TASK on r2SCAN geometries run on F-43m InP containing 6.1×10²⁰ cm⁻³ of C_In defects (3.12% of In sites), periodic array of neutral dopants, at the undoped r2SCAN+rVV10 lattice, site symmetry 3m, no spin-orbit coupling (remark: not checked against measurements; another form is close in energy, and other methods may prefer it) finished: VBM shift upon doping, with host-core alignment = 0.044 eV, band-unfolding weight of the VBM state = 78 %, VBM weight on C = 2.6 %, valence band edge spin splitting (minority minus majority) = -0.082 eV, shift of the conduction band minimum on doping, referenced to the host atomic cores = -0.398 eV, unfolded weight at the conduction band edge Ec = 50 %
HSE06 ΔSCF on r2SCAN geometries run on α-quartz SiO2 [P3221], interstitial O next to interstitial O, charge -2, atom: O with 2 Si at 1.58 to 1.75 Å, 2.4 Å from the defect (remark: such values missed their lab check) finished: EB(O 1s) − EB(O 1s, perfect crystal) = -3.18 eV